Simulation summary

| Compound | Symmetry | Case | Theory | Wavenumber below which modes carry 50% of the heat in a polycrystal with 100 nm grains [cm-1] | Wavenumber below which modes carry 90% of the heat in a polycrystal with 100 nm grains [cm-1] |
|---|---|---|---|---|---|
| Ca3O12Si3Y2 | Ia-3d | at 600 K | r2SCAN | 74 | 334 |